Computed values

With HSE06 hybrid DFT, we obtain for ZrTa3Nb4 (P4/mmm) a computed energy gap of 0.00 eV.